{"compound": "Cu2HgSnSeS3", "space_group": "#8", "system": "magnesium atom occupying a copper lattice site (Mg(Cu))", "method": "r2SCAN with HSE06 band edges", "remark": "further charges may be stable", "(+/0) CTL above the VBM [eV]": 0.61, "(+/0) CTL below the CBM [eV]": 0.01}
{"compound": "ZnSiAsP", "space_group": "#9", "system": "vacant silicon site (Va(Si))", "method": "DFT-HSE06", "(2+/+) CTL above the VBM [eV]": 0.30, "(2+/+) CTL below the CBM [eV]": 1.51, "(+/0) CTL above the VBM [eV]": 0.43, "(+/0) CTL below the CBM [eV]": 1.38, "(0/3-) CTL above the VBM [eV]": 1.50, "(0/3-) CTL below the CBM [eV]": 0.31}
{"compound": "ordered BaSe0.8S0.2", "space_group": "#71", "system": "vacant selenium site (Va(Se)), 4j, frac. coords. 0.5 0 0.3", "method": "r2SCAN+rVV10 with HSE06 band edges", "remark": "further charges may be stable", "(2+/+) CTL above the VBM [eV]": 1.55, "(2+/+) CTL below the CBM [eV]": 1.29, "(+/0) CTL above the VBM [eV]": 2.77, "(+/0) CTL below the CBM [eV]": 0.07}
{"compound": "Hf2ON2", "space_group": "P1", "system": "Si on N's site, site 1a at 0.98 0.2 0.92", "method": "DFT-HSE06", "remark": "further charges may be stable", "(3+/+) CTL above the VBM [eV]": 1.95, "(3+/+) CTL below the CBM [eV]": 1.22, "(+/-) CTL above the VBM [eV]": 2.33, "(+/-) CTL below the CBM [eV]": 0.84}
{"compound": "ordered Mg0.25Cd0.75O", "space_group": "#47", "system": "lithium atom occupying a magnesium lattice site (Li(Mg))", "method": "r2SCAN with HSE06 band edges", "(0/-) CTL above the VBM [eV]": 0.01, "(0/-) CTL below the CBM [eV]": 1.27}
{"compound": "orthorhombic Y2W3O12", "space_group": "#60", "system": "yttrium self-interstitial (Y(i))", "method": "DD-RSH-CAM", "(3+/2+) CTL above the VBM [eV]": 4.77, "(3+/2+) CTL below the CBM [eV]": 4.17}
{"compound": "AcSF", "space_group": "P4/nmm", "system": "interstitial H", "method": "DD-RSH-CAM", "(+/-) CTL above the VBM [eV]": 3.07, "(+/-) CTL below the CBM [eV]": 0.51}
{"compound": "ordered W0.5Mo0.5S2", "space_group": "#164", "system": "sulfur-on-molybdenum antisite defect (S(Mo))", "method": "DFT-HSE06", "remark": "further charges may be stable", "(0/-) CTL above the VBM [eV]": 0.75, "(0/-) CTL below the CBM [eV]": 0.59}